First-principles data

[DFT-HSE06] KRa2Nb3O10 (#6): ΔHf = -2.79 eV/atom
[r2SCAN+U+rVV10] Ca2MnGaO5 (Ima2): ΔHf = -2.70 eV/atom
[PBEsol+DMFT at 600 K] CsCrF3 (#152), double counting: following, kelvin: 600: minimum of the magnetic-ion character at the VBM and at the CBM (DMFT, 0 if gapless or if the gap is set by a wide band) = 92 %
[r2SCAN+rVV10] KFeBr4 (#88): ΔHf = -1.15 eV/atom